First-principles data

At the rev-vdW-DF2 level, Y₂Pt₃Pd₃ (Pmmm) shows a density of states within about 0.4 eV of the Fermi level of 0.673 states/eV per atom.
At the r²SCAN level, Ge₂Si₃ (C2/c) shows a volume of 21.1 Å³/atom.
According to GW (G₀W₀@r2SCAN), a Mn atom occupying a Mo lattice site (Mn_Mo) (site 2 of 2) in β-magnesium molybdate (1 in 4) has a calculated gap between filled and empty levels of 2.469 eV.
According to r2SCAN+D3(BJ), CsAgS₃ (C2/c) has a hole mass (harmonic mean over directions) of 1.518 m_e.
At the GGA-PBEsol level, a Ni atom occupying an Ag lattice site (Ni_Ag) (site 2 of 2) in Ba₂Ag₂Se₃ (P1̄) (1 in 8) shows a net spin moment of the cell of 1 μB and a largest spin moment on one atom of 0.752 μB.
At the r2SCAN+SOC level, Nb₂Cu(100) surface (I4/mcm) (12.5 Å film) shows a calculated band gap of 0.00 eV.
According to HSE, MgCd₄HgS₆ (Cm) has a calculated widest gap near the Fermi level of 2.093 eV and a calculated gap between filled and empty levels of 2.093 eV.
According to r²SCAN, a F atom occupying an O lattice site (F_O) (site 1 of 3) in ruthenium dioxide (RuO₂) (C2/m) (1 in 24) has a substitution energy of -0.55 eV.